Calculated properties

Within ωB97M-V without VV10//ωB97X-D3(BJ), gaseous NbCl2 (name: niobium dichloride) is found to have a dipole moment of 0.76 D.

Within PBE0-D3(BJ), gaseous NbCp(CO)4 is found to have a dipole moment of 4.04 D, a HOMO energy of -6.12 eV, a computed HOMO-LUMO gap of 4.48 eV, a zero-point energy of 309.3 kJ/mol and a standard entropy at 298 K of 468 J/(mol K).

gaseous Ta(N(CH3)2)I4 was studied in ωB97X-D3(BJ), where its dipole moment equals 4.32 D.

Within ωB97M-V without VV10//ωB97X-D3(BJ), gaseous BCl2(OEt) (name: dichloro(ethoxy)borane) is found to have a dipole moment of 2.63 D.

the isolated neutral Kr–Bi diatomic system (sign convention: + for a positive Bi end, state: lowest found) was studied in scalar-relativistic r2SCAN, where its dipole moment (0.8 Å apart) equals -3.72 D, its dipole moment (0.9 Å apart) equals -3.38 D, its dipole moment (1 Å apart) equals -3.36 D, its dipole moment (1.1 Å apart) equals -3.59 D, its dipole moment (1.2 Å apart) equals -3.92 D and its dipole moment (1.3 Å apart) equals -4.24 D.

Within ωB97M-V without VV10//ωB97X-D3(BJ), gaseous FeCpCl(CO) (name: carbonylchloro(cyclopentadienyl)iron) (remark: a ground state's spin is unsure) is found to have a dipole moment of 4.38 D.

Within ωB97M-V without VV10//ωB97X-D3(BJ), gaseous SiF2(NHtBu) (name: (tert-butylamido)difluorosilicon) is found to have a dipole moment of 3.25 D.

Within ωB97M-V without VV10//ωB97X-D3(BJ), gaseous RhH(CO) (name: carbonylhydridorhodium) is found to have a dipole moment of 3.32 D.

gaseous CFClI2 (name: chlorofluorodiiodomethane) was studied in ωB97M-V without VV10//ωB97X-D3(BJ), where its dipole moment equals 0.81 D.

gaseous WF(OH) (name: fluoro(hydroxo)tungsten) was studied in ωB97M-V without VV10//ωB97X-D3(BJ) (remark: a ground state's spin is unsure), where its dipole moment equals 3.11 D.

gaseous Mo(CO)5(SMe2) was studied in PBE0-D3(BJ), where its dipole moment equals 5.46 D, its HOMO energy equals -6.35 eV, its computed HOMO-LUMO gap equals 4.61 eV, its zero-point energy equals 313.6 kJ/mol, its standard entropy at 298 K equals 562 J/(mol K) and its harmonic wavenumber of the strongest infrared band equals 2056 cm-1.

Within PBE0-D3(BJ), gaseous Fe(guan)2 (guan: N,N'-diisopropyl-2-dimethylamidoguanidinato) is found to have a dipole moment of 0.17 D, a HOMO energy of -4.84 eV, a computed HOMO-LUMO gap of 4.59 eV, a zero-point energy of 1520.7 kJ/mol, a standard entropy at 298 K of 845 J/(mol K) and a harmonic wavenumber of the strongest infrared band of 1577 cm-1.

Within ωB97X-D3(BJ), gaseous WHCl4 is found to have a dipole moment of 1.07 D.

the isolated neutral C–V diatomic system (sign convention: + for a positive V end, state: lowest found) was studied in scalar-relativistic r2SCAN, where its dipole moment (0.8 Å apart) equals 0.62 D, its dipole moment (0.9 Å apart) equals 2.72 D, its dipole moment (1 Å apart) equals 1.89 D, its dipole moment (1.1 Å apart) equals 3.25 D, its dipole moment (1.2 Å apart) equals 4.20 D and its dipole moment (1.3 Å apart) equals 4.88 D.

Within ωB97X-D3(BJ), gaseous Ti(N(CH3)2)3(CH3) is found to have a dipole moment of 1.30 D.

gaseous C6H18Ge2S (SMILES [CH3][Ge]([CH3])([CH3])[S][Ge]([CH3])([CH3])[CH3]) (from the crystal with space group C2/c, 2 formula units per primitive cell, hypothetical packing copied from the Si analogue) was studied in rev-vdW-DF2, where its dipole moment equals 1.93 D, its lowest harmonic wavenumber equals 46 cm-1, its mean Ge-S bond length equals 2.250 Å and its mean Ge-C bond length equals 1.963 Å.

Within ωB97X-D3(BJ), gaseous Rh(MeCp)(SiH3)2 is found to have a dipole moment of 4.29 D.

Within scalar-relativistic r2SCAN, the isolated neutral Sc–Cr diatomic system (sign convention: + for a positive Cr end, state: lowest found) is found to have a dipole moment (1.1 Å apart) of 0.47 D, a dipole moment (1.2 Å apart) of 0.01 D, a dipole moment (1.3 Å apart) of -0.47 D, a dipole moment (1.4 Å apart) of -2.92 D, a dipole moment (1.5 Å apart) of -2.77 D and a dipole moment (1.6 Å apart) of -2.68 D.

gaseous ReBr4 (name: rhenium tetrabromide) was studied in ωB97M-V without VV10//ωB97X-D3(BJ), where its dipole moment equals 0.00 D.

the isolated neutral Ar–Se diatomic system (sign convention: + for a positive Se end, state: lowest found) was studied in scalar-relativistic r2SCAN, where its dipole moment (0.2 Å apart) equals -0.76 D, its dipole moment (0.25 Å apart) equals -0.88 D, its dipole moment (0.3 Å apart) equals -2.85 D, its dipole moment (0.35 Å apart) equals -3.80 D, its dipole moment (0.4 Å apart) equals -4.21 D and its dipole moment (0.45 Å apart) equals -3.20 D.

Within PBE0-D3(BJ), gaseous NCCHO is found to have a dipole moment of 2.45 D, a HOMO energy of -9.24 eV, a computed HOMO-LUMO gap of 6.11 eV, a zero-point energy of 70.0 kJ/mol and a standard entropy at 298 K of 271 J/(mol K).

gaseous Sn(NMe2)3(OiPr) was studied in PBE0-D3(BJ), where its dipole moment equals 0.75 D, its HOMO energy equals -5.80 eV, its computed HOMO-LUMO gap equals 5.51 eV, its zero-point energy equals 900.5 kJ/mol, its standard entropy at 298 K equals 633 J/(mol K) and its harmonic wavenumber of the strongest infrared band equals 2957 cm-1.

Within PBE0-D3(BJ), gaseous SnPhCl3 is found to have a dipole moment of 4.34 D, a HOMO energy of -8.09 eV, a computed HOMO-LUMO gap of 6.09 eV, a zero-point energy of 247.6 kJ/mol, a standard entropy at 298 K of 459 J/(mol K) and a harmonic wavenumber of the strongest infrared band of 384 cm-1.

gaseous W(CO)4(NH3) (name: amminetetracarbonyltungsten) was studied in ωB97M-V without VV10//ωB97X-D3(BJ), where its dipole moment equals 8.67 D.

gaseous SiH2ClOCH(CH3)2 was studied in ωB97X-D3(BJ), where its dipole moment equals 1.83 D.

Within scalar-relativistic r2SCAN, the isolated neutral O–Ag diatomic system (sign convention: + for a positive Ag end, state: lowest found) is found to have a dipole moment (1.1 Å apart) of -0.96 D, a dipole moment (1.2 Å apart) of 0.06 D, a dipole moment (1.3 Å apart) of 1.11 D, a dipole moment (1.4 Å apart) of 2.04 D, a dipole moment (1.5 Å apart) of 2.81 D and a dipole moment (1.6 Å apart) of 3.39 D.

Within scalar-relativistic r2SCAN, an isolated pair of neutral V and Zr atoms (lowest electronic state found, positive if the Zr end is positive) is found to have a dipole moment (0.6 Å apart) of -3.12 D, a dipole moment (0.7 Å apart) of -3.10 D, a dipole moment (0.8 Å apart) of -0.74 D, a dipole moment (0.9 Å apart) of 0.55 D, a dipole moment (1 Å apart) of 0.42 D and a dipole moment (1.1 Å apart) of 0.33 D.

Within ωB97M-V without VV10//ωB97X-D3(BJ), gaseous Mo(allyl) (name: (allyl)molybdenum) is found to have a dipole moment of 3.38 D.

gaseous SiEt4 was studied in PBE0-D3(BJ), where its dipole moment equals 0.00 D, its HOMO energy equals -7.64 eV, its computed HOMO-LUMO gap equals 7.41 eV, its zero-point energy equals 690.2 kJ/mol, its standard entropy at 298 K equals 475 J/(mol K) and its harmonic wavenumber of the strongest infrared band equals 3108 cm-1.

the isolated neutral B–Co diatomic system (sign convention: + for a positive Co end, state: lowest found) was studied in scalar-relativistic r2SCAN, where its dipole moment (0.35 Å apart) equals -4.15 D, its dipole moment (0.4 Å apart) equals -1.34 D, its dipole moment (0.45 Å apart) equals -1.67 D, its dipole moment (0.5 Å apart) equals -1.97 D, its dipole moment (0.6 Å apart) equals -2.13 D and its dipole moment (0.7 Å apart) equals -1.30 D.

Within PBE0-D3(BJ), gaseous PbCl2 is found to have a dipole moment of 4.45 D, a HOMO energy of -8.24 eV, a computed HOMO-LUMO gap of 5.08 eV, a zero-point energy of 4.4 kJ/mol, a standard entropy at 298 K of 314 J/(mol K) and a harmonic wavenumber of the strongest infrared band of 305 cm-1.

Within PBE0-D3(BJ), gaseous Mn(mmp)2 (mmp: 1-methoxy-2-methyl-2-propoxo) is found to have a dipole moment of 2.55 D, a HOMO energy of -5.49 eV, a computed HOMO-LUMO gap of 5.10 eV, a zero-point energy of 833.1 kJ/mol, a standard entropy at 298 K of 603 J/(mol K) and a harmonic wavenumber of the strongest infrared band of 1007 cm-1.